First-principles data

[rev-vdW-DF2] transition-state structure for O diffusing into the Ir(111) slab, between the most stable adsorbed and absorbed (≤ 2.15 Å deep) states of O, at 1.7 atoms/nm²: perpendicular height of oxygen measured from the outermost atoms of the clean surface = 0.02 angstrom, d_min(O–Ir) = 1.93 angstrom, partial charge on O from Bader analysis = -0.87 e
[rev-vdW-DF2] atomic O on the Si-terminated tetragonal WSi2(112) surface, least tightly bound of 8 adsorbed O per cell (9.7 per nm²), on its energetically most favorable site, with the others kept on the surface (remark: the layer reconstructs the surface, and other reconstructions may be lower): perpendicular height of oxygen measured from the outermost atoms of the clean surface = 1.55 angstrom, d_min(O–Si) = 1.68 angstrom, distance between O and its nearest O neighbour in the adsorbed layer = 2.71 angstrom, partial charge on O from Bader analysis = -1.55 e